First-principles data

crystal & space group & case & functional & remark & result \\
\hline
O-for-N substitution at a threefold N bonded to three Ga, close to the HfO$_2$-on-GaN(0001) interface & - & 1.2 Å into the GaN from interface 2, the N face, (000-1), of GaN against HfO2 & HSE06 & one site in one model; shallow levels aren't counted & sole stable charge state within the GaN band gap 0.00 e \\
amorphous In-Ga oxide (In:Ga = 1:2) & - & In atom (bonded to 6 O and 1 H; to 6 O without the defect; 1.97 Å from the defect) at interstitial H (charge -1; as H on metal; nearest metals In at 1.8 Å, In at 2.0 Å, Ga at 2.7 Å, Ga at 2.9 Å and Ga at 3.0 Å) & HSE06 on r2SCAN geometries & such values missed their lab check, which had only other elements; a learned potential made the glass; usually not the lowest form at this charge & ¹¹⁵In quadrupolar coupling constant C_Q 146 MHz \\
adsorbate-free β-Si$_3$N$_4$(0001) & - & surface Si atom (bonded to 3 N, and to Mo of the adsorbate; 0.1 Å below the adsorbate-free surface's top heavy atom) beside reacted Mo(CO)6 (split into C5MoO5 (on N and Si) and CO (on N and Si)), coverage 0.67 per nm² & r2SCAN ΔSCF on r2SCAN+rVV10 geometries & its lab check passed, but had no case like this; the surface is metastable, as it has a lower form; other products may be lower & Si 2p3/2 binding energy (referenced to the vacuum level of the adsorbate-free surface, calibrated to one measured line) 106.27 eV; silicon 2p3/2 core-electron binding energy shift (ΔCEBE) from the same level in the substrate -0.54 eV; Si 2p3/2 XPS shift due to initial-state effects, measured from the substrate's own peak -0.08 eV; final-state contribution to the Si 2p3/2 core-level shift relative to the substrate peak -0.46 eV \\
CH$_2$C(CH$_2$)N* → CH$_2$CN* + CH$_2$* on Al-terminated NiAl(100) & - & - & harmonic transition-state theory on optB88-vdW//rev-vdW-DF2 & the same calculation in rev-vdW-DF2 missed its lab check on barriers & log10(k$_f$/s⁻¹) at 200 °C -10.9; log10(k$_f$/s⁻¹) at 300 °C -6.5; log10(k$_f$/s⁻¹) at 400 °C -3.4; base-10 logarithm of the per-site reverse rate constant in s⁻¹ at 300 °C and unit coverages -3.3 \\
Ru2Al3 & I4/mmm & Co migration by the vacancy mechanism, on Al's site, paired with a vacancy of Al, rich limits set by the pure elements or spontaneous vacancies, ignoring other compounds & RPBE on r2SCAN geometries & the same calculation in r2SCAN missed its lab check; an upper bound; diffusion in real samples may be far faster & Q with thermal equilibrium vacancies (Ru-rich limit) 2.49 eV; Q with thermal equilibrium vacancies (Al-rich limit) 3.61 eV \\
bare Cu(111) surface & - & C atom (bonded to 3 H and C; one of 3 alike) of intact adsorbed (3-aminopropyl)triethoxysilane, coverage 0.67 per nm² & r2SCAN ΔSCF on r2SCAN+rVV10 geometries & its lab check passed, but had no case like this & C 1s core-level binding energy relative to E$_F$ (calibrated against one experimental peak) 284.70 eV \\
amorphous In-Ga-Zn oxide (In:Ga:Zn = 1:3:6) & - & Zn atom (bonded to 4 O; 2.94 Å from the defect) at interstitial H (charge +1; as a hydroxyl; nearest metals Zn at 2.4 Å, Zn at 2.4 Å, Zn at 2.5 Å, In at 2.8 Å and Ga at 2.8 Å) & HSE06 on r2SCAN geometries & such values missed their lab check; a learned potential made the glass; includes a lasting rearrangement of the glass; the sign means little, as η is near 1 & ⁶⁷Zn C_Q -14.5 MHz \\
4H-carborundum & - & (Al$_{Si}$ + Al$_{Si}$) complex, on the hexagonal site of Si and the hexagonal site of Si, net spin 1 μB at charge -1 and 0 μB at charge -2 & HSE06 & the pair isn't bound at some charges; such values missed their lab check & 0 K emission peak width (FWHM) for capture of a CBM electron by the -1 charge state 0.41 eV; photoluminescence linewidth at 0 K for recombination of a valence-band hole with the defect in charge state -2 0.32 eV \\